First-principles data

## hydroxyl-covered monoclinic HfO2(001) with a bridging OH density of 7.6 × 10¹⁴ cm⁻², Hf atom (in C8H25HfN4; bonded to 4 N, and to 2 O of the surface) of reacted Hf(NMe2)4 (turned into C8H25HfN4 (with H from the slab, on Hf and O)), coverage 0.95 per nm²
PBEsol ΔSCF on r2SCAN+rVV10 geometries results
remark: not checked against measurements; other products may be lower; less sure for a transition metal in a compound
change in hafnium 4f7/2 binding energy from Hf bound to 4 N in tetrakis(dimethylamino)hafnium gas: 0.80 eV

## amorphous oxide of In and Ga in the atomic ratio 1:2, In atom (neighbours O at 2.12, 2.14, 2.18, 2.21, 2.26 and 2.57 Å; nearest metal Ga at 3.22 Å; 5.01 Å from the defect) at an O vacancy holding one H (charge 0; as H on metal; the missing O was bonded to 2 In and 1 Ga; nearest metals In at 1.8 Å, Ga at 1.9 Å, In at 2.4 Å, Ga at 3.2 Å and Ga at 3.3 Å)
LAK on r2SCAN geometries results
remark: a learned potential made the glass; it may ionize in a larger cell; this form is never the stable one in HSE06
s-orbital spin population in the atom's PAW sphere: 0.003 electrons
p-projected spin density integrated over the atomic PAW sphere: 0.000 electrons
d-projected spin population within the atomic PAW sphere: 0.000 electrons

## D022 Al3Ti(112) / 4 atomic planes of hcp Ru(0001) / D022 Al3Ti(112) junction, listed from the bottom up, matched at 3:13:3 surface cells, strained by up to 2.6%, each crystal's close-packed rows turned from the last one's by 19° then 19°, the two leads twinned
r2SCAN + Landauer transport results
remark: this method missed its lab check on sharp joins of pure metals; an idealized interface; it has moments that may be an artifact
area-normalized resistance: 2.76 fΩ m²
R̄: 58.7 %
Landauer conductance per unit area: 0.2130 ×10¹⁵ S/m²

## clean Mo(110) surface, reaction MoCl5 → MoCl4* + Cl* at a full inhibitor layer of trimethylamine (bound by NMe3 → C3H8N* + ½ H2; 3.3 per nm²), less one molecule per cell,, 1.54 nm² cell
rev-vdW-DF2//r2SCAN+rVV10 results
remark: not checked against measurements; other bonds change too
ΔE, separated reactants → adsorbed products: -6.61 eV

## post-reaction complex for the gas-phase ligand metathesis NbF5 + AlH3 → NbHF4 + AlH2F, singlet
r2SCAN-D4//ωB97X-D3(BJ) results
remark: not checked against measurements
H(298 K) − ΣH(free reactants, 298 K): -140.3 kJ/mol

## 180° domain wall on (010) in ferroelectric orthorhombic Pca2_1 ZrO2 with Y substituted for Zr at the wall, with the tetragonal pattern kept and the polar layers in register, charge -1, defect at (0, 0, 0) of the non-polar parent's cell, one defect per 54 Å² of wall, wall moving with oxygen staying in its cation tetrahedron
LDA on r2SCAN+rVV10 geometries results
remark: not checked against measurements; uncorrected for its images' field, which can attract the wall
easier-direction activation barrier for a domain-wall step across the defect: 0.044 eV
migration barrier for the domain-wall step through the defect, harder direction: 0.233 eV
overall barrier to wall passage through the defect, lower-barrier direction: 0.381 eV
highest overall energy barrier for domain-wall motion past the defect in the harder direction: 0.382 eV

## Si2N2O in Cmc2_1, defect pair of O on the N site and a vacant Si site, charge -2, spin 1/2, about C1 symmetry, nucleus: N with 2 Si at 1.63 to 1.64 Å, 2.93 Å from the atom with the most spin
hybrid DFT (HSE06) results
isotropic hyperfine parameter A_iso of ¹⁴N: 19.3 MHz
dipolar hyperfine coupling T of ¹⁴N (A∥ = A_iso + 2T): 2.82 MHz
quadrupolar coupling constant CQ for nitrogen-14: -1.21 MHz
quadrupolar asymmetry parameter ηQ: 0.43
Voronoi spin population of the atom: 0.058 electrons
s-orbital spin population in the atom's PAW sphere: 0.007 electrons

## wurtzite Al0.67Sc0.33N(0001) thin-film capacitor with its top and bottom Pt(111) electrodes shorted together, 8 cation planes thick, ordered alloy with zigzag chains of the rarer cation, at +1% biaxial strain, fcc Pt strained to fit the film, abrupt single-domain model
PBEsol on r2SCAN+rVV10 geometries results
remark: the same calculation in HSE06 missed its lab check
φBn at the interface where P points from the electrode into the film: 1.44 eV
electron Schottky barrier height with polarization pointing toward the interface: 1.63 eV
hole Schottky barrier height with polarization pointing away from the interface: 1.16 eV
p-type Schottky barrier with polarisation pointing towards the interface: 0.97 eV

## Al(C2H5)I2* → Al(C2H5)I* + I* on the Al-terminated Al3Ti(110) surface
r2SCAN+rVV10//rev-vdW-DF2 results
remark: this method puts whole depositions too far uphill
ΔE of reaction with adsorbates at infinite separation: 0.01 eV

## bare TiC(100) surface versus an amorphous SiO2 surface with 4.1 OH per nm², initial uptake of HfCl4 after the inhibitor (dimethylamino)trimethylsilane (100 Pa; a layer with a one-molecule gap in each cell wherever it stays), precursor at 10 Pa
transition-state theory on r2SCAN+rVV10 (no better than guessing on published processes) results
remark: this method missed its lab check on sticking probabilities; first steps on ideal surfaces, not a film's selectivity; one patch of a glass that a learned potential made; the slab has a lower form; this approach missed its lab check on selectivity; uptake on SiO2 may be too high; uptake on TiC(100) may be too high
lg of the uptake rate on TiC(100) relative to that on SiO2, at 150 °C: 1.5
lg of the uptake rate on TiC(100) relative to that on SiO2, at 250 °C: 2

## Cu_5 cluster on the clean Ti-terminated TiN(111) surface, unreacted with the surface
r2SCAN+rVV10 results
remark: this method missed its lab check; a larger cell may hold a lower, longer shape; the program warned about an electronic state; the slab's magnetism may be an artefact
energy of the heaped or upright form less the flat-lying form: 1.20 eV

## surface reaction MoOBr3(a) → MoOBr2(a) + Br(a) on the Si termination of hexagonal MoSi2(10-11)
rev-vdW-DF2 results
remark: this method puts whole depositions too far uphill; the surface itself rearranges
ΔE of reaction with adsorbates at infinite separation: -0.86 eV